Simulation summary

* TiCoGe (space group P31m): AM05 DOS near E$_F$ (about ±0.4 eV) 0.801 states/eV per atom, maximum local spin moment 0.002 μ_B
* NbWS$_3$Te (space group Pmm2, no. 25), Fe incorporated on the W sublattice (6-fold site), 25% Fe-doped: HSE06 DOS near E$_F$ (about ±0.4 eV) 0.235 states/eV per atom
* VB (space group I41/amd): r2SCAN DOS near E$_F$ (about ±0.4 eV) 0.338 states/eV per atom
* Pd$_2$AgZn (space group P4/mmm, no. 123): PBEsol DOS near E$_F$ (about ±0.4 eV) 0.260 states/eV per atom, Hill-averaged shear modulus G$_H$ 50.70 GPa, E$_{VRH}$ 137.5 GPa, C11 213.5 GPa, C12 114.7 GPa, C13 149.1 GPa
* NaCl-type indium arsenide, Li incorporated on the In sublattice, 1-in-16 replacement: rMS-RPBEl DOS near E$_F$ (about ±0.4 eV) 0.539 states/eV per atom
* YPdGa2 (space group Cmcm), Sn substituting for Ga, 1 in 16: HSE06 DOS near E$_F$ (about ±0.4 eV) 0.310 states/eV per atom
* Ta$_3$Ru (space group Pm-3n, no. 223): r²SCAN+SOC DOS near E$_F$ (about ±0.4 eV) 0.596 states/eV per atom
* YRhZn (space group P31m, no. 157), neutral Y-on-Zn antisite defect, periodic cell with 27 atoms: HSE06 DOS near E$_F$ (about ±0.4 eV) 0.448 states/eV per atom
* CsCl-type VTc: r2SCAN DOS near E$_F$ (about ±0.4 eV) 0.503 states/eV per atom
* Nb$_3$Zn (space group Pm-3n, no. 223): r2SCAN DOS near E$_F$ (about ±0.4 eV) 1.193 states/eV per atom
* Bi3Se4 (space group R-3m), Ti substituting for Bi (site 1 of 2), 1 in 12: LDA DOS near E$_F$ (about ±0.4 eV) 0.528 states/eV per atom, spin polarization around the Fermi energy 23.70 %, net spin magnetization integrated over the cell 1.504 μ_B, maximum local spin moment 1.253 μ_B
* Al$_5$BN$_3$As$_3$ (space group P3m1, no. 156), neutral missing N atom (site 1 of 3), periodic cell with 48 atoms: LDA DOS near E$_F$ (about ±0.4 eV) 0.138 states/eV per atom
* Ga8TaTe7 (space group C2/m), close pair: SCAN+rVV10 DOS near E$_F$ (about ±0.4 eV) 0.222 states/eV per atom
* Mg2YAg (space group Cmcm), neutral B interstitial, 32-atom cell: HSE06 DOS near E$_F$ (about ±0.4 eV) 0.485 states/eV per atom
* titanium monosulfide (TiS) (space group P6$_3$/mmc, no. 194), Cu incorporated on the Ti sublattice, 1-in-18 replacement: r2SCAN DOS near E$_F$ (about ±0.4 eV) 0.655 states/eV per atom
* TaNb$_6$MoC$_4$ (space group P3m1, no. 156), neutral Nb-on-Mo antisite defect, periodic cell with 48 atoms: HSE03 DOS near E$_F$ (about ±0.4 eV) 0.312 states/eV per atom
* MgPd5Ga (space group P4/mmm), neutral Pd vacancy (11-fold site), 28-atom cell: r²SCAN+D3(BJ) DOS near E$_F$ (about ±0.4 eV) 0.526 states/eV per atom
* Ta$_4$Ir$_4$Al$_7$Pb (space group I4/mmm, no. 139), intermediate pair: PBEsol DOS near E$_F$ (about ±0.4 eV) 0.370 states/eV per atom
* Sc$_2$Ta$_3$C$_4$ (space group C2/m, no. 12), neutral missing Sc atom, periodic cell with 27 atoms: mBEEF DOS near E$_F$ (about ±0.4 eV) 0.295 states/eV per atom
* Sr$_2$Pt$_3$Al$_4$Ge (space group P-4m2, no. 115), In incorporated on the Ge sublattice, 1-in-4 replacement: HSE06 DOS near E$_F$ (about ±0.4 eV) 0.409 states/eV per atom
* TaW$_3$Mo$_4$ (space group P2/m, no. 10): r2SCAN DOS near E$_F$ (about ±0.4 eV) 0.457 states/eV per atom, Hill-averaged shear modulus G$_H$ 133.3 GPa, E$_{VRH}$ 345.3 GPa, Poisson's ratio (Hill) 0.295, polycrystalline longitudinal sound velocity 5.629 km/s, v$_t$ (polycrystal) 3.033 km/s
* Heusler TiCu$_2$Al, Re incorporated on the Cu sublattice, 1-in-16 replacement: r2SCAN DOS near E$_F$ (about ±0.4 eV) 0.398 states/eV per atom
* Ti3VC2N2 (space group P4/mmm), neutral V vacancy, 32-atom cell: BLYP DOS near E$_F$ (about ±0.4 eV) 0.405 states/eV per atom
* La$_2$Ru$_2$Al (space group Immm, no. 71), neutral missing Al atom, periodic cell with 35 atoms: PBEsol DOS near E$_F$ (about ±0.4 eV) 0.686 states/eV per atom
* CrPt6Sb (space group P4/mmm), neutral Cr-on-Sb antisite, 32-atom cell: TM DOS near E$_F$ (about ±0.4 eV) 0.949 states/eV per atom, spin polarization around the Fermi energy 47.93 %, net spin magnetization integrated over the cell 16.22 μ_B, maximum local spin moment 3.054 μ_B
* CsSmS2 (space group P63/mmc): PBEsol+SOC DOS near E$_F$ (about ±0.4 eV) 1.631 states/eV per atom, maximum local spin moment 5.103 μ_B, maximum absolute local orbital moment 2.019 μ_B
* MgNi$_3$ (space group C2/m, no. 12): r2SCAN DOS near E$_F$ (about ±0.4 eV) 0.932 states/eV per atom, spin polarization around the Fermi energy -49.27 %, maximum local spin moment 0.539 μ_B
* Nb$_6$VPt (space group I4/mmm, no. 139): r2SCAN DOS near E$_F$ (about ±0.4 eV) 0.890 states/eV per atom
* MgPt5P (space group P4/mmm), As substituting for P, 1 in 4: LAK DOS near E$_F$ (about ±0.4 eV) 0.386 states/eV per atom
* LaCu10In (space group Pmmm), Pd substituting for Cu (site 3 of 5), 1 in 20: r2SCAN DOS near E$_F$ (about ±0.4 eV) 0.389 states/eV per atom
* La$_2$MnIr$_4$As$_3$ (space group C222, no. 21), Pb incorporated on the As sublattice (4-fold site), 1-in-9 replacement: MS1 (remark: not the ground state) DOS near E$_F$ (about ±0.4 eV) 0.543 states/eV per atom, spin polarization around the Fermi energy -5.80 %, net spin magnetization integrated over the cell 12.6 μ_B, maximum local spin moment 3.908 μ_B
* D019 MoIr$_3$: mBEEF DOS near E$_F$ (about ±0.4 eV) 0.622 states/eV per atom